Calculated properties

1. Mg4HfN4 (space group P-1): r2SCAN meta-GGA conduction-band density of states effective mass 0.35 m₀, valence-band DOS effective mass 4.12 m₀, closest approach in energy of the next band to the lowest conduction band in the vicinity of the CBM 1.32 eV, minimum directional electron effective mass 0.29 m₀, maximum directional electron effective mass 0.49 m₀, abs(Ec↑ − Ec↓) 0.00 eV